## cubic PbTiO3 [Pm-3m]
DFT (PBE) results
remark: doubtful: it includes the strain energy of another functional's geometry
energy of formation: -2.28 eV/atom
experimental value: PbTiO3 (macedonite, P4mm): formation enthalpy = -1198.7 kJ/mol (298.15 K)

## strontium hafnium zirconium oxide Sr2HfZrO6 [#83]
MACE-MPA-0+D3(BJ) (machine-learned potential) results
energy of formation: -3.56 eV/atom